Simulation summary

Compound; Space group; System; Functional; Remark; Result
Rh2UGe2; P4/nmm, tetragonal; (100)-oriented surface, slab thickness = 6.2 Å; r²SCAN; not the ground state; "DOS within ~0.2 eV of E_F 1.148 states/eV per atom; near-E_F spin polarization -5.64 %"
Au2Zr; I4/mmm, tetragonal; (110)-oriented surface, slab thickness = 10.0 Å; DFT-LDA; -; DOS within ~0.2 eV of E_F 0.514 states/eV per atom
HfTiV2Se8; C2/m; sheet, 1 layer; r2SCAN+D3(BJ); -; "DOS within ~0.2 eV of E_F 0.274 states/eV per atom; near-E_F spin polarization 63.74 %; largest on-site spin moment 1.409 μB"
PdPt4Fe5; P2/m, monoclinic; (110)-oriented surface, slab thickness = 6.9 Å; HSE12s; -; "DOS within ~0.2 eV of E_F 0.260 states/eV per atom; near-E_F spin polarization 0.00 %; largest on-site spin moment 3.638 μB"
Co2IrHf2; -; (100) slab, ~10 Å thick, indexed on the ordered crystal's axes, outermost Co replaced by Ru; HSEsol; -; DOS within ~0.2 eV of E_F 0.558 states/eV per atom
AlGa4Ni5; P4/mmm, tetragonal; (110)-oriented surface, slab thickness = 6.1 Å; DFT-LDA; -; DOS within ~0.2 eV of E_F 0.602 states/eV per atom
MoSc5N6; C2/m, monoclinic; (010)-oriented surface, slab thickness = 14.0 Å; GGA-PBEsol; -; DOS within ~0.2 eV of E_F 0.435 states/eV per atom
Rh8W; I4/mmm, tetragonal; (100)-oriented surface, slab thickness = 8.1 Å; rev-vdW-DF2; -; DOS within ~0.2 eV of E_F 1.156 states/eV per atom
Y2TeSe; P4mm, tetragonal; (110)-oriented surface, slab thickness = 8.7 Å; r²SCAN; -; DOS within ~0.2 eV of E_F 0.403 states/eV per atom
ZnIr3Ru2; P4/mmm, tetragonal; -; LDA (VWN); -; DOS within ~0.2 eV of E_F 0.727 states/eV per atom
Ti2CuAl4; R3m; (11-20) surface, 4.2 Å film; HSE; doubtful: the cells may differ in a second way, such as a distortion that only some of them made, so their differences needn't come from the stated change; DOS within ~0.2 eV of E_F 0.545 states/eV per atom
In2Au2Sn; P-3m1; (10-11) surface, 10.1 Å film; DFT-LDA; -; DOS within ~0.2 eV of E_F 0.452 states/eV per atom
Ru2Ir2Co; R3m; (11-20) surface, 5.3 Å film; GGA-PBEsol; -; "DOS within ~0.2 eV of E_F 1.349 states/eV per atom; near-E_F spin polarization -8.74 %; largest on-site spin moment 1.640 μB"
Sc3Se2S; Immm; -; DFT-LDA; -; DOS within ~0.2 eV of E_F 0.540 states/eV per atom
BaMgAuGa2; Imm2; -; MS-PBEl; -; DOS within ~0.2 eV of E_F 0.479 states/eV per atom
Pd8Rh; I4/mmm, tetragonal; (110)-oriented surface, slab thickness = 17.4 Å; r2SCAN+SOC; -; DOS within ~0.2 eV of E_F 2.009 states/eV per atom